Simulation summary

According to r2SCAN+rVV10, O adsorbed on clean Cu(111), coverage 27.3 nm⁻² (0.66 nm² cell) (remark: a rebuilt layer, which a real surface needn't reach; from a provisional projection) has an avg. ICOHP(Cu–Cu) of intact backbonds before modification (lifted surface Cu bound to 2 added O) of -0.86 eV and an ICOHP averaged over the remaining back bonds to Cu after the modification step, for a lifted surface Cu bonded to 2 of the added O atoms of -0.38 eV.